Calculated properties

crystal; symmetry; method; bulk modulus [GPa]
Ni5ZnTe2; I4/mmm; r²SCAN; 30
hexagonal InGaO3; P63/mmc; r²SCAN; 198
WRe2Rh3; P2/c; r²SCAN; 341
Ti8C2N5; P41212; r²SCAN; 248